Calculated properties

HSE06@PBE gives trigonal WMo$_3$S$_4$Se$_4$ (space group P3m1) a theoretical energy gap of 0.87 eV.
SCAN predicts that rhombohedral CdHgSSe (space group R3m) (ε$_{biax}$ = -3% in the (0001) plane, all other strains zero) has a strain energy of 21.30 meV per atom and a direction-averaged in-plane stress σ$_{ip}$ (positive for tension) of -4.371 GPa.